1. ordered Ga<sub>0.875</sub>Al<sub>0.125</sub>As (F-43m, No. 216), interstitial Li atom, an ordered alloy: DD-RSH-CAM nearest-neighbour Li–As distance, charge state +1 2.48 angstrom